formula; symmetry; case; method; remark; result
BBr3; P63/m; at 3 GPa; HSE06+D3; -; change in volume -26.14 %
orthorhombic Pt3 Ru5; No. 38; -; r2SCAN+SOC; -; density of states within about 0.2 eV of the Fermi level 1.250 states/eV per atom
cubic Al2 La6 O1; No. 225; -; HSE; -; bulk modulus 45 GPa
monoclinic As1 Ba2 Br2 Sb1 Sr2; No. 10; -; GGA-PBEsol; -; "shear modulus (Hill average) 15.14 GPa; Young's modulus (Hill average) 38.04 GPa; highest zone-centre vibration of the computed cell 143.0 cm⁻¹; energy of mixing from Sr4AsSbBr2 and Ba4AsSbBr2 in the P2/m structure 17.43 meV/atom; Poisson's ratio (Hill average) 0.256; longitudinal speed of sound in a polycrystal 3.180 km/s"
rhombohedral Ag2 Ba1 Mg1; No. 166; -; HSE03; without LO-TO splitting; top optical phonon 219 cm⁻¹
rhombohedral Ag1 Al1 S2; No. 166; -; GGA-PBEsol; -; "elastic constant C33 290.0 GPa; elastic constant C44 4.14 GPa; Poisson's ratio (Hill average) 0.372"
trigonal Ba3 O1 S2; No. 164; +1.6% uniaxial strain along [1-100]; HSE; -; "calculated smallest direct gap 3.209 eV; energy relative to the unstrained cell 0.862 meV/atom; uniaxial stress, positive in tension 0.596 GPa"
tetragonal Ge1 Hf2 Si1 Y2; No. 99; on the lattice of Y2Ti2GeSi; GGA-PBEsol; -; "resistivity from phonons at 300 K (in the basal plane) 42.36 μΩ cm; resistivity from phonons at 300 K (along c) 125.8 μΩ cm; electron-phonon coupling constant λ 0.569; electrons' mean free path at 300 K 3.080 nm"